## VWCN (P3m1), +1.6% uniaxial strain along [11-20], other dimensions held
PBEsol+DMFT results
largest paramagnetic-state d-shell local moment at long times: 0.099 μB
highest instantaneous on-site magnetic moment of the d electrons: 1.734 μB
mass enhancement m*/m: 1.190

## CaCrOS (Cmc2$_1$, orthorhombic)
HISS results
remark: doubtful
theoretical band gap: 2.47 eV